Simulation summary

DFT (PBE) gives HfGe2NbO8 [C222] (uniaxial strain ε = -1.2% along [010]) a longest distance from O to its first shell of neighbours of 2.124 Å and a mean transverse strain of 0.325 %.
DFT (PBE) gives BaSrTa2O6 [Amm2] (+1.6% uniaxial strain along [100]) a longest distance from O to its first shell of neighbours of 2.112 Å and a mean transverse strain of -0.494 %.
r2SCAN meta-GGA gives LaHfNO2 [Pmma] (under an applied pressure of 3 GPa) a longest distance from O to its first shell of neighbours of 2.134 Å and a change in volume of -1.550 %.
DFT (PBEsol) predicts that Sr2HfZrO6 [Pmm2] (under an applied pressure of 12 GPa) has a longest distance from O to its first shell of neighbours of 2.065 Å and a change in volume of -6.266 %.
DFT (PBEsol) gives SnSiO4 [Cmmm] (+1.2% biaxial strain parallel to (010)) a longest distance from O to its first shell of neighbours of 2.278 Å and a strain normal to the (010) plane of -0.266 %.
DFT (PBE) predicts that Cd2Sc2InGaO8 [C2/m] (-3% biaxial strain parallel to (010)) has a longest distance from O to its first shell of neighbours of 2.206 Å and a strain normal to the (010) plane of 2.716 %.
r2SCAN meta-GGA predicts that HfO2 (hafnium dioxide) [Pca21] (under an applied pressure of 2.5 GPa) has a longest distance from O to its first shell of neighbours of 2.214 Å and a change in volume of -1.056 %.
DFT (PBEsol) predicts that ZrO2 (zirconium oxide) [Pca21] (+0.5% biaxial strain parallel to (001)) has a longest distance from O to its first shell of neighbours of 2.257 Å and a strain normal to the (001) plane of -0.316 %.